Pca2₁ HfO2:N (3.12% anion-site substitution, 1.56% of O sites vacant for charge compensation), stress-free, Hf32O61N2 cell, uniform polarization reversal with oxygen crossing the cation planes, through Pbcm by HSE06 on r2SCAN+rVV10 geometries (remark: not checked against measurements) => barrier height for polarization switching 206.6 meV per formula unit
polar orthorhombic (space group No. 29) HfO2 co-substituted with Gd (6.25% of cation sites) and Ce (3.12% of cation sites) plus compensating O-site vacancies (1.56% of O sites), stress-free, one quasi-random Hf29Gd2CeO63 cell, uniform polarization reversal through the tetragonal structure by GGA-PBEsol (remark: not checked against measurements) => barrier height for polarization switching 59.8 meV per formula unit, end-point energy difference of the switching path (final minus initial) at fixed dopant arrangement 28.8 meV per formula unit, spontaneous polarization Ps (half the switched charge along c) 47.3 μC cm⁻²
Pca2_1 Hf0.5Zr0.5O2:Ge with 6.25% Ge on the cation sublattice and 3.12% uncompensated O vacancies on the O sublattice, stress-free, one quasi-random Hf15Zr15Ge2O62 cell, uniform polarization reversal with the polar and spacer layers swapping roles by r2SCAN meta-GGA (remark: not checked against measurements) => barrier height for polarization switching 60.9 meV per formula unit, end-point energy difference of the switching path (final minus initial) at fixed dopant arrangement 35.6 meV per formula unit, spontaneous polarization Ps (half the switched charge along c) 40.6 μC cm⁻²
polar orthorhombic (Pca21) HfO2 with Ba on 3.12% of the cation sites and compensating vacancies on 1.56% of the O sites, (001) film at +3% biaxial strain, one quasi-random Hf31BaO63 cell, uniform polarization reversal with oxygen crossing the cation planes, through Pbcm by HSE06 on r2SCAN+rVV10 geometries (remark: not checked against measurements) => barrier height for polarization switching 208.4 meV per formula unit
orthorhombic Pca2₁ HfO2, (111) film at +2% biaxial strain, lowest unconstrained path found for polarization reversal in 32 formula units by r2SCAN+rVV10 (remark: not checked against measurements; the saddle is unconfirmed; may be too low) => barrier height for polarization switching 26.7 meV per formula unit
polar orthorhombic (Pca21) Hf0.5Zr0.5O2 with Y on 6.25% of the cation sites and Ta on 6.25% of the cation sites, stress-free, one quasi-random Hf14Zr14Y2Ta2O64 cell, uniform polarization reversal with oxygen crossing the cation planes, through Pbcm by r2SCAN meta-GGA (remark: not checked against measurements) => barrier height for polarization switching 156.2 meV per formula unit, end-point energy difference of the switching path (final minus initial) at fixed dopant arrangement 0.3 meV per formula unit, spontaneous polarization Ps (half the switched charge along c) 68.8 μC cm⁻²
wz-AlN:Mg,Ti with 8.33% Mg and 8.33% Ti as percentages of all cation sites, stress-free, one quasi-random Al40Mg4Ti4N48 cell, lowest unconstrained path found for polarization reversal in 48 formula units by HSE06 on r2SCAN+rVV10 geometries (remark: not checked against measurements) => barrier height for polarization switching 75.8 meV per formula unit
ZrO2 (polar orthorhombic Pca2₁) doped with Mg on 3.12% of the cation sublattice and charge-balanced by vacancies on 1.56% of O sites, (001) film at -2% biaxial strain, one quasi-random Zr31MgO63 cell, lowest unconstrained path found for polarization reversal in 32 formula units by DFT-LDA (remark: not checked against measurements; the path passes a structure below both polar states) => barrier height for polarization switching 28.2 meV per formula unit